DFT results

We ran PBEsol on HSE06 geometries on interstitial H (charge -1; 0.3 Å into the Si from the interface; nearest its centre are H at 0.0 Å, Si at 1.6 Å and O at 2.3 Å) in a stack of Si(110) with an overlayer of SiO2 (remark: atoms' shifts narrowly missed their lab check; one small model of the interface) and found that its defect-induced Si 2p BE shift in the initial-state approximation (one atom, 3.0 Å from the defect center) is -0.27 eV, its defect-induced O 1s BE shift in the initial-state approximation (one atom, 3.1 Å from the defect center) is -0.35 eV, its defect-induced Si 2p BE shift in the initial-state approximation (one atom, 3.2 Å from the defect center) is -0.40 eV, its defect-induced O 1s BE shift in the initial-state approximation (one atom, 3.3 Å from the defect center) is -0.33 eV, its defect-induced O 1s BE shift in the initial-state approximation (one atom, 3.5 Å from the defect center) is -0.34 eV and its defect-induced Si 2p BE shift in the initial-state approximation (one atom, 3.7 Å from the defect center) is -0.29 eV.
When interstitial H (charge -1; 0.8 Å into the Si from the interface; nearest its centre are H at 0.0 Å, Si at 1.5 Å and N at 2.5 Å) in a stack of Si(001) with an overlayer of Si3N4 is calculated with PBEsol on HSE06 geometries (remark: atoms' shifts narrowly missed their lab check; one small model of the interface), the defect-induced Si 2p BE shift in the initial-state approximation (one atom, 1.5 Å from the defect center) is -1.16 eV, the defect-induced ΔE_B(N 1s) (initial state, one atom 2.5 Å from the defect center, lower of 2 distinct values there) is -2.04 eV, the defect-induced N 1s core-level binding energy shift (initial-state approximation, single atom at 2.5 Å from the defect centre, higher-valued of 2 groups there) is -0.71 eV, the change in Si 2p binding energy on introducing the defect (initial-state model, 2-atom average at 2.6 Å from the defect centre) is -0.23 eV, the defect-induced N 1s BE shift in the initial-state approximation (one atom, 2.6 Å from the defect center) is 0.15 eV and the defect-induced Si 2p BE shift in the initial-state approximation (one atom, 2.7 Å from the defect center) is -0.81 eV.
When an O vacancy (charge +1; spin moment 1 μB; 4.6 Å into the amorphous SiO2 from the interface; nearest its centre are Si at 2.1 Å, O at 2.7 Å and O at 2.8 Å) in a stack of heterostructure of SiO2 on 4H-SiC with (1-100) substrate orientation is calculated with PBEsol on HSE06 geometries (remark: atoms' shifts narrowly missed their lab check; one small model of the interface; atoms move off their sites), the defect-induced Si 2p BE shift in the initial-state approximation (one atom, 2.1 Å from the defect center) is -0.45 eV, the defect-induced O 1s BE shift in the initial-state approximation (one atom, 2.7 Å from the defect center) is 0.30 eV, the defect-induced O 1s BE shift in the initial-state approximation (one atom, 2.8 Å from the defect center) is 0.28 eV, the defect-induced O 1s BE shift in the initial-state approximation (one atom, 3.0 Å from the defect center) is 0.30 eV, the defect-induced O 1s BE shift in the initial-state approximation (one atom, 3.1 Å from the defect center) is 0.83 eV and the defect-induced O 1s BE shift in the initial-state approximation (one atom, 3.3 Å from the defect center) is 0.02 eV.